compound	symmetry	functional	formation energy [eV per atom]
CsAuGe2Cl6	Pa-3	r²SCAN	-1.19
Mg2AlTi9N12	P2/m	r²SCAN	-1.77